Simulation summary

* P63mc BeO(10-10) on R-3m RbHoS2(10-14): r²SCAN+rVV10 with HSE06 band edges (remark: 4f levels left out) E_v(BeO) - E_v(RbHoS₂) -2.42 eV, E_c(BeO) - E_c(RbHoS₂) 4.02 eV
* F-43m CuBr(110) on Pnma ScAlO3(100): r²SCAN+rVV10 with HSE06 band edges E_v(CuBr) - E_v(ScAlO₃) 3.36 eV, E_c(CuBr) - E_c(ScAlO₃) -0.991 eV
* orthorhombic SrHfO₃(001) on top of cubic CdS(110): r²SCAN+rVV10 with HSE06 band edges E_v(SrHfO₃) - E_v(CdS) -1.28 eV, E_c(SrHfO₃) - E_c(CdS) 2.36 eV
* hexagonal InN(101̄0) on top of monoclinic BiO₂(100): r²SCAN+rVV10 with HSE06 band edges E_v(InN) - E_v(BiO₂) 0.496 eV, E_c(InN) - E_c(BiO₂) -1.13 eV
* cubic Li₂S(110) on top of chalcopyrite CaGeN₂(001), fit 2: r²SCAN+rVV10 with HSE06 band edges E_v(Li₂S) - E_v(CaGeN₂) -0.355 eV, E_c(Li₂S) - E_c(CaGeN₂) -0.0394 eV
* cubic BaF₂(110) on top of β-Mg₂Si(110), fit 3: r²SCAN+rVV10 with HSE06 band edges E_v(BaF₂) - E_v(Mg₂Si) -6.69 eV, E_c(BaF₂) - E_c(Mg₂Si) 1.60 eV
* Fm-3m BaF2(111) on Fm-3m Cs2SnCl6(111): r²SCAN+rVV10 with HSE06 band edges E_v(BaF₂) - E_v(Cs₂SnCl₆) -1.31 eV, E_c(BaF₂) - E_c(Cs₂SnCl₆) 3.61 eV
* cubic Ba₂MgWO₆(111) on top of trigonal HfS₂(0001): r²SCAN+rVV10 with HSE06 band edges E_v(Ba₂MgWO₆) - E_v(HfS₂) 0.897 eV, E_c(Ba₂MgWO₆) - E_c(HfS₂) 3.34 eV
* trigonal Ag₂BaS₂(101̄1) on top of wurtzite-stannite Cu₂HgSiSe₄(010): r²SCAN+rVV10 with HSE06 band edges E_v(Ag₂BaS₂) - E_v(Cu₂HgSiSe₄) 0.240 eV, E_c(Ag₂BaS₂) - E_c(Cu₂HgSiSe₄) 1.19 eV
* B1 MgO(100) on top of cubic TiCoSb(100): r²SCAN+rVV10 with HSE06 band edges E_v(MgO) - E_v(TiCoSb) -2.48 eV, E_c(MgO) - E_c(TiCoSb) 2.81 eV
* B1 LiF(100) on top of B2 TlCl(100): r²SCAN+rVV10 with HSE06 band edges E_v(LiF) - E_v(TlCl) -4.29 eV, E_c(LiF) - E_c(TlCl) 5.29 eV
* cubic Si(100) on top of orthorhombic Y₃TaO₇(010), fit 2: r²SCAN+rVV10 with HSE06 band edges E_v(Si) - E_v(Y₃TaO₇) 3.16 eV, E_c(Si) - E_c(Y₃TaO₇) -0.788 eV